MACE-MPA-0 (machine-learned potential) gives MgCdSn2O4 (space group Amm2, #38) (remark: doubtful: it relaxed to a cell whose proportions differ from the given one's by over 8%) a frequency of the lowest Γ-point optical mode (negative values denote imaginary frequencies) of -40.18 1/cm.
GGA-PBEsol gives rubidium zinc fluoride (space group Pm-3m, #221) (keeping the RbCdF3 lattice) a frequency of the lowest Γ-point optical mode (negative values denote imaginary frequencies) of -112.4 1/cm, an average high-frequency dielectric constant of 2.507, a n∞ (orientational average) of 1.583 and a birefringence n∥ − n⊥ relative to the optic axis of 0.000.